Simulation summary

r²SCAN gives Al5GaN4P2 (P31m) a calculated band gap of 1.49 eV.

LDA predicts that Mg3Zn2O5 (010) (Immm) (6.4 Å film) has an EA of 2.95 eV.